We ran HSE06 on spinel Si₃N₄ (+3% (111) biaxial strain) and found that its computed electronic band gap is 4.0 eV. When unstrained Si3N4 (γ, spinel, Fd-3m) is measured, the band gap is 5.05 eV (direct). When W3S2Se2Te2 in P3m1 (at 1.5 GPa) is calculated with CAM-B3LYP, the computed electronic band gap is 3.4 eV. When SnHf₂ in #139 (+3% (001) biaxial strain) is calculated with MN15-L, the computed electronic band gap is 0.0 eV. We ran HSE06 on Cu₂Nb in #71 and found that its computed electronic band gap is 0.0 eV.